Within HSE06 on r2SCAN geometries, Cd on Al's site at the Al core of the 30° Shockley partial in AlP (F-43m) (Burgers vector 1/6⟨112⟩, line along ⟨110⟩, glide plane (111), core structure: glide set, with its core atoms paired along the line, one defect per 15.5 Å of line) (remark: not checked against measurements; includes the potential of a charged line, which depends on the cell) is found to have a +1/-1 charge-state transition energy at the dislocation core, referenced to the bulk valence band edge of 1.80 eV.
Within DFT-r2SCAN, the P vacancy at the P core of the 60° perfect dislocation in indium(III) phosphide (InP) (No. 216) (Burgers vector 1/2⟨110⟩, line along ⟨110⟩, glide plane (111), core structure: glide set, with a 5/7 ring and a single period, one defect per 16.7 Å of line) (remark: not checked against measurements; includes the potential of a charged line, which depends on the cell) is found to have a +1/-1 charge-state transition energy at the dislocation core, referenced to the bulk valence band edge of 0.81 eV.